| formula | method | remark | theoretical dielectric film band gap (Eg) [eV] |
|---|---|---|---|
| amorphous Hf0.5Sc0.5O1.27N0.32 gate dielectric on 4H-SiC | dielectric-dependent PBE0 | a learned potential made the glass | 4.72 |